According to r²SCAN, wurtzite-type GaN with lanthanum substituted on 16.7% of the cation sites (stress-free, single Ga40La8N48 special quasirandom structure, collective polarization reversal through the hexagonal-BN-like intermediate) (remark: the same calculation in r2SCAN+rVV10 missed its lab check; real films switch at far lower fields) has a homogeneous-switching coercive field from the path's steepest slope, forward of 33.1 MV/cm and an intrinsic coercive field for backward switching, from the steepest slope of the energy path of 32.9 MV/cm.
According to r2SCAN+rVV10, vacancy-compensated Mg-doped Pca2₁ ZrO2, Mg on 3.12% of cation sites and vacancies on 1.56% of O sites ((111) layer under equibiaxial strain of -3%, one Zr31MgO63 special quasi-random cell, domain-wall-free switching with interchange of spacer and polar sublayers) (remark: this method missed its lab check; real films switch at far lower fields) has a homogeneous-switching coercive field from the path's steepest slope, forward of 10.5 MV/cm and an intrinsic coercive field for backward switching, from the steepest slope of the energy path of 7.1 MV/cm.
According to DFT-LDA, Pca2₁ HfO2 with Zr on 25% of cation sites, the dopants filling neighbouring cation planes one after another along a (zero stress, Hf24Zr8O64 supercell, homogeneous polarization switching via the tetragonal phase) (remark: the same calculation in r2SCAN+rVV10 missed its lab check; real films switch at far lower fields) has a homogeneous-switching coercive field from the path's steepest slope, forward of 17.0 MV/cm and an intrinsic coercive field for backward switching, from the steepest slope of the energy path of 17.0 MV/cm.
According to r2SCAN+rVV10, polar orthorhombic (Pca21) ZrO2 with Sn on 12.5% of the cation sites (stress-free, one quasi-random Zr28Sn4O64 cell, uniform polarization reversal through the tetragonal structure) (remark: this method missed its lab check; real films switch at far lower fields) has a homogeneous-switching coercive field from the path's steepest slope, forward of 8.5 MV/cm and an intrinsic coercive field for backward switching, from the steepest slope of the energy path of 11.3 MV/cm.
According to r2SCAN+rVV10, polar Pca2₁ orthorhombic HfO2 ((001) thin film, -2% biaxial misfit strain, collective polarization reversal with O²⁻ moving across the cation layers, via space group Pbcm) (remark: this method missed its lab check; real films switch at far lower fields) has a homogeneous-switching coercive field from the path's steepest slope, forward of 18.1 MV/cm and an intrinsic coercive field for backward switching, from the steepest slope of the energy path of 18.1 MV/cm.
According to DFT-LDA, tellurium-doped ZrO2 in the polar Pca2_1 phase, Te on 3.12% of cation sites (unstressed, one Zr31TeO64 SQS, uniform polarization inversion, SA-type oxygen displacement across the cation planes, Pbcm structure on the path) (remark: the same calculation in r2SCAN+rVV10 missed its lab check; real films switch at far lower fields) has a homogeneous-switching coercive field from the path's steepest slope, forward of 15.0 MV/cm and an intrinsic coercive field for backward switching, from the steepest slope of the energy path of 14.8 MV/cm.
According to GGA-PBEsol, vacancy-compensated Dy-doped Pca2₁ HfO2, Dy on 12.5% of cation sites and vacancies on 3.12% of O sites (mechanically free, single SQS configuration Hf28Dy4O62, uniform polarization flip, spacer layers turn polar and polar layers turn into spacers) (remark: the same calculation in r2SCAN+rVV10 missed its lab check; real films switch at far lower fields) has a homogeneous-switching coercive field from the path's steepest slope, forward of 9.0 MV/cm and an intrinsic coercive field for backward switching, from the steepest slope of the energy path of 2.8 MV/cm.
At the GGA-PBEsol level, polar Pca2₁ orthorhombic Hf0.5Zr0.5O2 (unstressed, one Hf16Zr16O64 SQS, uniform polarization inversion, SA-type oxygen displacement across the cation planes, Pbcm structure on the path) (remark: the same calculation in r2SCAN+rVV10 missed its lab check; real films switch at far lower fields) shows a homogeneous-switching coercive field from the path's steepest slope, forward of 16.1 MV/cm and an intrinsic coercive field for backward switching, from the steepest slope of the energy path of 16.1 MV/cm.
According to DFT-LDA, Sc,Nb-codoped polar orthorhombic ZrO2 (Pca2₁) with 3.12% Sc and 3.12% Nb on the cation sites (unstressed, one Zr30ScNbO64 SQS, uniform polarization inversion, SA-type oxygen displacement across the cation planes, Pbcm structure on the path) (remark: the same calculation in r2SCAN+rVV10 missed its lab check; real films switch at far lower fields) has a homogeneous-switching coercive field from the path's steepest slope, forward of 14.3 MV/cm and an intrinsic coercive field for backward switching, from the steepest slope of the energy path of 14.3 MV/cm.
At the GGA-PBEsol level, polar orthorhombic (Pca21) HfO2 with La on 6.25% of the cation sites and Nb on 6.25% of the cation sites (stress-free, one quasi-random Hf28La2Nb2O64 cell, uniform polarization reversal with oxygen crossing the cation planes, through Pbcm) (remark: the same calculation in r2SCAN+rVV10 missed its lab check; real films switch at far lower fields) shows a homogeneous-switching coercive field from the path's steepest slope, forward of 17.9 MV/cm and an intrinsic coercive field for backward switching, from the steepest slope of the energy path of 16.9 MV/cm.
At the r²SCAN level, ferroelectric orthorhombic (Pca2_1) HfO2 with 1.56% uncompensated oxygen vacancies (per O site) (zero stress, Hf32O63 supercell, homogeneous polarization switching via the tetragonal phase) (remark: the same calculation in r2SCAN+rVV10 missed its lab check; real films switch at far lower fields) shows a homogeneous-switching coercive field from the path's steepest slope, forward of 19.2 MV/cm and an intrinsic coercive field for backward switching, from the steepest slope of the energy path of 18.9 MV/cm.
According to DFT-LDA, wurtzite-type ZnO with magnesium substituted on 66.7% of the cation sites (Mg32Zn16O48 SQS (one configuration), (0001) film strained biaxially by +1%, homogeneous +P to -P or reverse switching through the layered hexagonal structure) (remark: the same calculation in r2SCAN+rVV10 missed its lab check; real films switch at far lower fields) has a homogeneous-switching coercive field from the path's steepest slope, forward of 12.6 MV/cm and an intrinsic coercive field for backward switching, from the steepest slope of the energy path of 12.6 MV/cm.
According to GGA-PBEsol, wurtzite-type Al0.83Sc0.17N with gallium substituted on 50% of the cation sites (stress-free, single Ga24Al16Sc8N48 special quasirandom structure, collective polarization reversal through the hexagonal-BN-like intermediate) (remark: the same calculation in r2SCAN+rVV10 missed its lab check; real films switch at far lower fields) has a homogeneous-switching coercive field from the path's steepest slope, forward of 27.1 MV/cm and an intrinsic coercive field for backward switching, from the steepest slope of the energy path of 26.9 MV/cm.
According to r2SCAN+rVV10, cerium-doped Hf0.5Zr0.5O2 in the polar Pca2_1 phase, Ce on 6.25% of cation sites ((111) film, -2% biaxial strain, Hf15Zr15Ce2O64 SQS cell, homogeneous polarization switching via Pbcm with O crossing the cation planes) (remark: this method missed its lab check; real films switch at far lower fields) has a homogeneous-switching coercive field from the path's steepest slope, forward of 15.6 MV/cm and an intrinsic coercive field for backward switching, from the steepest slope of the energy path of 14.9 MV/cm.
According to DFT-LDA, polar orthorhombic (Pca21) ZrO2 with Sc on 6.25% of the cation sites and compensating vacancies on 1.56% of the O sites ((001) film at -2% biaxial strain, one quasi-random Zr30Sc2O63 cell, uniform polarization reversal through the tetragonal structure) (remark: the same calculation in r2SCAN+rVV10 missed its lab check; real films switch at far lower fields) has a homogeneous-switching coercive field from the path's steepest slope, forward of 10.0 MV/cm and an intrinsic coercive field for backward switching, from the steepest slope of the energy path of 10.1 MV/cm.
According to r²SCAN, Pca21-phase ZrO2 with germanium on 6.25% of its cation sites and charge-uncompensated vacancies on 1.56% of its O sites (mechanically free, single SQS configuration Zr30Ge2O63, uniform polarization flip, spacer layers turn polar and polar layers turn into spacers) (remark: the same calculation in r2SCAN+rVV10 missed its lab check; real films switch at far lower fields) has a homogeneous-switching coercive field from the path's steepest slope, forward of 14.0 MV/cm and an intrinsic coercive field for backward switching, from the steepest slope of the energy path of 4.6 MV/cm.
At the GGA-PBEsol level, wurtzite-type ZnO with strontium substituted on 25% of the cation sites (stress-free, single Zn36Sr12O48 special quasirandom structure, collective polarization reversal through the hexagonal-BN-like intermediate) (remark: the same calculation in r2SCAN+rVV10 missed its lab check; real films switch at far lower fields) shows a homogeneous-switching coercive field from the path's steepest slope, forward of 19.7 MV/cm and an intrinsic coercive field for backward switching, from the steepest slope of the energy path of 18.8 MV/cm.
At the r²SCAN level, wurtzite-type AlN with indium substituted on 16.7% of the cation sites (stress-free, single Al40In8N48 special quasirandom structure, collective polarization reversal through the hexagonal-BN-like intermediate) (remark: the same calculation in r2SCAN+rVV10 missed its lab check; real films switch at far lower fields) shows a homogeneous-switching coercive field from the path's steepest slope, forward of 36.7 MV/cm and an intrinsic coercive field for backward switching, from the steepest slope of the energy path of 36.6 MV/cm.
At the r²SCAN level, vacancy-compensated Co-doped Pca2₁ Hf0.5Zr0.5O2, Co on 6.25% of cation sites and vacancies on 3.12% of O sites (fully relaxed, one Hf15Zr15Co2O62 SQS, uniform switching through the tetragonal P4_2/nmc structure) (remark: the same calculation in r2SCAN+rVV10 missed its lab check; the tetragonal structure is distorted; real films switch at far lower fields) shows a homogeneous-switching coercive field from the path's steepest slope, forward of 12.0 MV/cm and an intrinsic coercive field for backward switching, from the steepest slope of the energy path of 8.7 MV/cm.
At the r2SCAN+rVV10 level, vacancy-compensated Al-doped Pca2₁ HfO2, Al on 6.25% of cation sites and vacancies on 1.56% of O sites ((111) layer under equibiaxial strain of +2%, one Hf30Al2O63 special quasi-random cell, domain-wall-free switching with interchange of spacer and polar sublayers) (remark: this method missed its lab check; another path to the same state is lower; real films switch at far lower fields) shows a homogeneous-switching coercive field from the path's steepest slope, forward of 12.6 MV/cm and an intrinsic coercive field for backward switching, from the steepest slope of the energy path of 7.1 MV/cm.
At the r2SCAN+rVV10 level, vacancy-compensated Ba-doped Pca2₁ HfO2, Ba on 3.12% of cation sites and vacancies on 1.56% of O sites (ε = +2% (biaxial), (001) film, Hf31BaO63 SQS supercell, uniform P reversal along the tetragonal-mediated path) (remark: this method missed its lab check; the tetragonal structure is no minimum here, so the path may pass by others; real films switch at far lower fields) shows a homogeneous-switching coercive field from the path's steepest slope, forward of 16.3 MV/cm and an intrinsic coercive field for backward switching, from the steepest slope of the energy path of 22.7 MV/cm.
At the r²SCAN level, vacancy-compensated Y-doped Pca2₁ Hf0.5Zr0.5O2, Y on 6.25% of cation sites and vacancies on 1.56% of O sites (ε = 0% (biaxial), (111) film, Hf15Zr15Y2O63 SQS supercell, uniform P reversal along the tetragonal-mediated path) (remark: the same calculation in r2SCAN+rVV10 missed its lab check; real films switch at far lower fields) shows a homogeneous-switching coercive field from the path's steepest slope, forward of 10.9 MV/cm and an intrinsic coercive field for backward switching, from the steepest slope of the energy path of 8.6 MV/cm.
According to GGA-PBEsol, wurtzite AlN with Zn on 12.5% of the cation sites and Hf on 12.5% of the cation sites (stress-free, one quasi-random Al36Zn6Hf6N48 cell, uniform polarization reversal through the layered hexagonal structure) (remark: the same calculation in r2SCAN+rVV10 missed its lab check; real films switch at far lower fields) has a homogeneous-switching coercive field from the path's steepest slope, forward of 17.8 MV/cm and an intrinsic coercive field for backward switching, from the steepest slope of the energy path of 18.3 MV/cm.
According to r2SCAN+rVV10, cerium-doped HfO2 in the polar Pca2_1 phase, Ce on 6.25% of cation sites ((111) layer under equibiaxial strain of 0%, one Hf30Ce2O64 special quasi-random cell, domain-wall-free switching with interchange of spacer and polar sublayers) (remark: this method missed its lab check; another path to the same state is lower; real films switch at far lower fields) has a homogeneous-switching coercive field from the path's steepest slope, forward of 15.4 MV/cm and an intrinsic coercive field for backward switching, from the steepest slope of the energy path of 15.4 MV/cm.
At the r2SCAN+rVV10 level, polar orthorhombic (Pca21) ZrO2 with Nb on 3.12% of the cation sites and N on 1.56% of the anion sites (stress-free, one quasi-random Zr31NbO63N cell, uniform polarization reversal with the polar and spacer layers swapping roles) (remark: this method missed its lab check; another path to the same state is lower; real films switch at far lower fields) shows a homogeneous-switching coercive field from the path's steepest slope, forward of 15.7 MV/cm and an intrinsic coercive field for backward switching, from the steepest slope of the energy path of 15.6 MV/cm.
At the r2SCAN+rVV10 level, polar orthorhombic HfO2 whose cation sites are 6.25% La and 3.12% Ce, with 1.56% of the O sites vacant to compensate (fully relaxed, one Hf29La2CeO63 SQS, uniform switching through the tetragonal P4_2/nmc structure) (remark: this method missed its lab check; the tetragonal structure is distorted; real films switch at far lower fields) shows a homogeneous-switching coercive field from the path's steepest slope, forward of 22.8 MV/cm and an intrinsic coercive field for backward switching, from the steepest slope of the energy path of 10.6 MV/cm.
At the r2SCAN+rVV10 level, vacancy-compensated Ca-doped Pca2₁ Hf0.5Zr0.5O2, Ca on 3.12% of cation sites and vacancies on 1.56% of O sites ((111) layer under equibiaxial strain of 0%, one Zr16Hf15CaO63 special quasi-random cell, domain-wall-free switching with interchange of spacer and polar sublayers) (remark: this method missed its lab check; real films switch at far lower fields) shows a homogeneous-switching coercive field from the path's steepest slope, forward of 10.5 MV/cm and an intrinsic coercive field for backward switching, from the steepest slope of the energy path of 10.4 MV/cm.
At the r²SCAN level, Sc,Ta-codoped polar orthorhombic HfO2 (Pca2₁) with 3.12% Sc and 3.12% Ta on the cation sites (fully relaxed, one Hf30ScTaO64 SQS, uniform switching through the tetragonal P4_2/nmc structure) (remark: the same calculation in r2SCAN+rVV10 missed its lab check; real films switch at far lower fields) shows a homogeneous-switching coercive field from the path's steepest slope, forward of 21.7 MV/cm and an intrinsic coercive field for backward switching, from the steepest slope of the energy path of 19.8 MV/cm.
At the r2SCAN+rVV10 level, polar orthorhombic (Pca21) HfO2 with Lu on 6.25% of the cation sites and Nb on 6.25% of the cation sites (stress-free, one quasi-random Hf28Lu2Nb2O64 cell, uniform polarization reversal with the polar and spacer layers swapping roles) (remark: this method missed its lab check; another path to the same state is lower; real films switch at far lower fields) shows a homogeneous-switching coercive field from the path's steepest slope, forward of 15.5 MV/cm and an intrinsic coercive field for backward switching, from the steepest slope of the energy path of 15.4 MV/cm.
At the r²SCAN level, polar orthorhombic (Pca21) ZrO2 with Sr on 6.25% of the cation sites and compensating vacancies on 3.12% of the O sites, with the dopants filling adjacent cation planes in turn, normal to the polar phase's c axis (stress-free, Zr30Sr2O62 cell, uniform polarization reversal with the polar and spacer layers swapping roles) (remark: the same calculation in r2SCAN+rVV10 missed its lab check; real films switch at far lower fields) shows a homogeneous-switching coercive field from the path's steepest slope, forward of 6.3 MV/cm and an intrinsic coercive field for backward switching, from the steepest slope of the energy path of 5.3 MV/cm.
At the r2SCAN+rVV10 level, silicon-doped ZrO2 in the polar Pca2_1 phase, Si on 6.25% of cation sites ((001) layer under equibiaxial strain of -3%, one Zr30Si2O64 special quasi-random cell, domain-wall-free switching with interchange of spacer and polar sublayers) (remark: this method missed its lab check; real films switch at far lower fields) shows a homogeneous-switching coercive field from the path's steepest slope, forward of 15.0 MV/cm and an intrinsic coercive field for backward switching, from the steepest slope of the energy path of 15.0 MV/cm.
According to GGA-PBEsol, vacancy-compensated Zn-doped Pca2₁ ZrO2, Zn on 9.38% of cation sites and vacancies on 4.69% of O sites (unstressed, one Zr29Zn3O61 SQS, uniform polarization inversion, SA-type oxygen displacement across the cation planes, Pbcm structure on the path) (remark: the same calculation in r2SCAN+rVV10 missed its lab check; real films switch at far lower fields) has a homogeneous-switching coercive field from the path's steepest slope, forward of 14.4 MV/cm and an intrinsic coercive field for backward switching, from the steepest slope of the energy path of 11.4 MV/cm.